At the PBEsol on HSE06 geometries level, a pair made of N at the O position and Li at the Mg position in MgO (+3 charge state, S = 1/2, symmetry close to Cs) shows a combined contribution of all lithium atoms to the net spin magnetisation of 0.03 electrons, a combined contribution of all magnesium atoms to the net spin magnetisation of 0.03 electrons, a combined contribution of all nitrogen atoms to the net spin magnetisation of 0.52 electrons and a combined contribution of all oxygen atoms to the net spin magnetisation of 0.41 electrons.
According to DD-PBE0 on HSE06 geometries, a pair made of an interstitial Li atom and N at the O position in α-quartz O2Si (P3221, trigonal) (+1 charge state, S = 1/2, symmetry close to C1) has a combined contribution of all lithium atoms to the net spin magnetisation of 0.00 electrons, a combined contribution of all nitrogen atoms to the net spin magnetisation of 0.90 electrons, a combined contribution of all oxygen atoms to the net spin magnetisation of 0.09 electrons and a combined contribution of all silicon atoms to the net spin magnetisation of 0.01 electrons.